The reaction Ru(chd)(CO)3 → Ru(chd)(CO)2* + CO (Ru(chd)(CO)3 = tricarbonyl(1,3-cyclohexadiene)ruthenium) at a full inhibitor layer of (dimethylamino)trimethylsilane (bound by SiMe3(NMe2) + H* → SiC3H9* + C2H7N; 2.8 per nm²) on amorphous SiO2 film surface with an areal OH density of 4.1/nm² (cell footprint 1.45 nm²) was studied in HSE06-D3(BJ)//r2SCAN+rVV10 (remark: not checked against measurements; from a constrained structure, not a true saddle; one patch of a glass that a learned potential made; the slab has a lower form), where its energy of the transition state with respect to the separated reactants equals 1.67 eV, its ΔE‡ (from the adsorbed state) equals 2.24 eV and its TS energy on the inhibited surface relative to that on the uninhibited surface, each at its best site equals 0.88 eV.